Computed values

| Crystal | Symmetry | Method | Remark | Heat of formation [eV per atom] | experimental value |
|---|---|---|---|---|---|
| TiO2 | P3221 | rSCAN | doubtful: it includes the strain energy of another functional's geometry | -3.2 | TiO2 (phase not stated): formation enthalpy = -938.7 kJ/mol (298 K) |
| monoclinic ordered Ga₀.₂₅Sc₀.₅Al₀.₂₅N | No. 8 | MS2 | doubtful: it includes the strain energy of another functional's geometry | -1.3 | - |
| trigonal ordered W₀.₅Mo₀.₅S₀.₂₅Se₁.₇₅ | No. 156 | rVV10 | - | -0.6 | - |
| orthorhombic Cd₅MgS₄Se₂ | No. 25 | r2SCAN+D3(BJ)-ATM | doubtful: it includes the strain energy of another functional's geometry | -0.9 | - |
| tetragonal MgTaSb | No. 129 | DFT (r2SCAN) | - | -0.2 | - |
| hexagonal Ta₄TiVN₆ | No. 174 | DFT (r2SCAN) | - | -1.4 | - |
| monoclinic Li₂CdSnS₃Se | No. 8 | WC | doubtful: it includes the strain energy of another functional's geometry | -0.8 | - |
| cubic Hf₄Ir₄Bi₃Sb | No. 215 | DFT (r2SCAN) | - | -0.8 | - |